Calculated properties

In substituting for Ge at the interface between GeO2 and the Ge(001) substrate, 2D concentration of 1.55×10¹⁴ atoms per cm² by DFT-HSE06 (remark: a nearly equal site gives another shift; energies inside the insulator are largely the cost of charging the slab; a lone dopant may differ; an idealized interface; this method failed its lab check) => E(Ge site, interior of Ge) − E(main interface site) 0.19 eV, site energy when replacing a host atom in the second germanium atomic layer, with the main interface site taken as zero 0.00 eV, total energy with the impurity replacing Ge in the first atomic layer of Ge minus that with it at the main interface site 0.20 eV
interstitial F at the Ti3SiC2(0001)/4H-SiC(0001) interface, 2D concentration of 3.05×10¹⁴ atoms per cm² by DFT-r2SCAN (remark: a lone dopant may differ; an idealized interface; this method failed its lab check on Si and Ge) => energy difference between an interstitial deep in the 4H-SiC layer and the main interface site, E_interstitial − E_interface 4.06 eV, relative energy of the interface interstitial (main interface site as zero) 0.00 eV, interstitial energy in the Ti3SiC2 interior with respect to the main interface site 0.65 eV